DFT results

[r2SCAN, for the best-conducting or the mean polarisation] cubic PdSeS in P2_13, wavelength: 633, thickness: 10: lowest plasmon energy for the most conductive or the average polarisation = 1.71 eV
[r2SCAN+rVV10, for the best-conducting or the mean polarisation] tetragonal BaCdBiP in P4/nmm: lowest plasmon energy for the most conductive or the average polarisation = 12.00 eV